Simulation summary

Calculations on Ti3MoCo2Si3 (Amm2) (-1% biaxial strain in the (001) plane) with MACE-MPA-0 (machine-learned potential) yield an energy relative to the unstrained cell of 2.718 meV/atom and a mean in-plane stress, positive in tension of -3.246 GPa. With PET-OMat-S (machine-learned potential), we obtain for IrCo3Ni (Imm2, No. 44) (under biaxial strain of +1% in the (010) plane) an energy relative to the unstrained cell of 1.843 meV/atom and a mean in-plane stress, positive in tension of 2.468 GPa. With MACE-MPA-0 (machine-learned potential), we obtain for FeCoMn (Pnma, No. 62) (+2% uniaxial strain parallel to [010]) an energy relative to the unstrained cell of 3.771 meV/atom and a uniaxial stress, positive in tension of 5.367 GPa. With PBEsol, we obtain for Hg7Se5Te2 (R3m) (+1.5% biaxial strain in the (0001) plane) an energy relative to the unstrained cell of 3.328 meV/atom and a mean in-plane stress, positive in tension of 1.171 GPa. With PET-OMat-S (machine-learned potential), we obtain for V6AlGa (P-4m2) (-1.5% biaxial strain in the (001) plane) (remark: doubtful: this method may have relaxed the cell to another structure than the given one) an energy relative to the unstrained cell of 5.702 meV/atom and a mean in-plane stress, positive in tension of -4.670 GPa. With r2SCAN+D3(BJ), we obtain for Zr3Se5Te (R3, No. 146) (under biaxial strain of -1.5% in the (0001) plane) an energy relative to the unstrained cell of 5.062 meV/atom and a mean in-plane stress, positive in tension of -2.019 GPa. With r²SCAN, we obtain for BaNiF6 (barium hexafluoronickelate(IV)) (R-3m, No. 166) (under biaxial strain of +3% in the (0001) plane) an energy relative to the unstrained cell of 6.386 meV/atom and a mean in-plane stress, positive in tension of 2.872 GPa. With OFR2, we obtain for SrPbMo2O8 (I-4, No. 82) (-1.6% uniaxial strain parallel to [001]) an energy relative to the unstrained cell of 0.966 meV/atom and a uniaxial stress, positive in tension of -1.216 GPa. Calculations on ScSb3Se6 (R-3m) (+0.5% biaxial strain in the (0001) plane) with rev-vdW-DF2 yield an energy relative to the unstrained cell of 0.354 meV/atom and a mean in-plane stress, positive in tension of 0.459 GPa. With PET-OMAD-S+D3(BJ) (machine-learned potential), we obtain for Sn3P4 (P-43m) (+1.6% biaxial strain in the (111) plane) an energy relative to the unstrained cell of 3.591 meV/atom and a mean in-plane stress, positive in tension of 1.528 GPa. Calculations on Cd5ZnS3Se3 (P3m1) (-2.25% biaxial strain in the (10-10) plane, other dimensions held) with MACE-MPA-0 (machine-learned potential) yield an energy relative to the unstrained cell of 9.428 meV/atom and a mean in-plane stress, positive in tension of -2.602 GPa. Calculations on V3FeAl2C2 (P3m1, No. 156) (under biaxial strain of -2% in the (0001) plane) with PET-OMat-S (machine-learned potential) yield an energy relative to the unstrained cell of 10.13 meV/atom and a mean in-plane stress, positive in tension of -7.314 GPa. Calculations on PbSnSeTe (P4mm) (+1.5% uniaxial strain along [001]) with PET-MAD-S 1.6 (machine-learned potential) yield an energy relative to the unstrained cell of 1.399 meV/atom and a uniaxial stress, positive in tension of 0.892 GPa. With LDA, we obtain for hexagonal lanthanum oxide (under biaxial strain of +1% in the (11-20) plane) an energy relative to the unstrained cell of 1.674 meV/atom and a mean in-plane stress, positive in tension of 1.650 GPa. Calculations on NiMoF6 (R-3, No. 148) (+2.4% strain along [0001], no Poisson relaxation) with MACE-MPA-0 (machine-learned potential) yield an energy relative to the unstrained cell of 2.073 meV/atom and a uniaxial stress, positive in tension of 1.957 GPa. With PET-OMAD-S (machine-learned potential), we obtain for Pt2In3 (P-3m1, No. 164) (-4.5% uniaxial strain parallel to [0001]) an energy relative to the unstrained cell of 24.40 meV/atom and a uniaxial stress, positive in tension of -9.726 GPa.